Within r²SCAN, MoSi$_4$V [C2/m] is found to have a resistivity at 300 K of 17.9 μΩ cm. RhCu2 [I4/mmm] was studied in GGA-PBEsol, where its resistivity at 300 K equals 10.6 μΩ cm. Within GGA-PBEsol, Zr4N3O [Cmmm] is found to have a resistivity at 300 K of 21.0 μΩ cm. AlPdZr [P6$_3$/mmc] (same cell size and shape as ZrNiAl) was studied in r²SCAN, where its resistivity at 300 K equals 25.0 μΩ cm. Within r²SCAN, InSr$_2$ [I4/mmm] is found to have a resistivity at 300 K of 33.7 μΩ cm. Experiment gives Al (Fm-3m) a resistivity of 2.65 μΩ cm (fcc, 300 K). Al [Fm$\bar{3}$m] was studied in r²SCAN, where its resistivity at 300 K equals 2.1 μΩ cm. Within GGA-PBEsol, TiTaWAl [P4mm] is found to have a resistivity at 300 K of 45.0 μΩ cm. Co2Zn2Si [P-3m1] was studied in r²SCAN, where its resistivity at 300 K equals 16.6 μΩ cm.